DFT results

With rev-vdW-DF2, we obtain for the surface reaction SiBrN(CH3)2(ads) → SiN(CH3)2(ads) + Br(ads) on C49-TiSi2(021) with Si termination (lattice parameters a < c < b) a Si–Br distance in the transition state, breaking bond of 2.66 Å, a ν‡ (magnitude of the imaginary frequency, fixed slab) of 43 cm-1, a Bader charge on the adsorbate in the transition state (net) of -0.32 e and a zero-point energy correction to the forward activation energy of -0.04 eV.